First-principles data

## BaMn2FeH8 (space group P-3)
r2SCAN results
mh (∥ ab): 10 m0
m*h,∥c: 10 m0

## Ba2In2Sn3 (space group C2/m)
r2SCAN results
remark: metallic, and in good metals electrons carry most of the heat
B/G: 1.85
speed of longitudinal sound waves: 3.16 km s⁻¹
shear wave velocity: 1.77 km s⁻¹
average acoustic velocity: 1.97 km s⁻¹
ΘD: 184 K
κph,min: 0.37 W/m-K

## Mn2GeC (space group P63/mmc)
r2SCAN results
principal component of the electric field gradient at the manganese site: -1.23 ×10²¹ V/m²
manganese electric field gradient (EFG) asymmetry parameter: 0.00
modulus of the manganese nuclear quadrupole coupling e²Qq/h: 9.82 MHz
maximum manganese nuclear quadrupole resonance (NQR) frequency: 2.95 MHz
principal component of the electric field gradient at the germanium site: -14.8 ×10²¹ V/m²
germanium electric field gradient (EFG) asymmetry parameter: 0.00

## Ho(OH)S (space group P21/m)
r2SCAN shifted to the HSE06 gap results
remark: 4f levels left out
optical absorption edge at 1 μm⁻¹ (direct transitions only): 4.32 eV
calculated absorption edge offset above Eg: 0.63 eV
optical absorption edge at 10 μm⁻¹ (direct transitions only): 4.66 eV
coefficient of direct absorption for 589 nm light: 0.00 per μm
ideal solar cell efficiency η (thickness L = 0.5 μm, direct absorption): 0.0 %

## LaAuZn11 (space group C2/m)
r2SCAN results
bulk elastic modulus: 93 GPa

## Sr4AgAuN2 (space group Amm2)
r2SCAN results
principal component of the electric field gradient at the silver site: 4.54 ×10²¹ V/m²
silver electric field gradient (EFG) asymmetry parameter: 0.84

## Rb4CePa3S12 (space group Im-3m)
r2SCAN+rVV10 results
formation energy per atom: -1.74 eV per atom

## CoNi2 (space group Pnma)
r2SCAN results
magnetic moment on the cobalt atom: 2.01 μ_B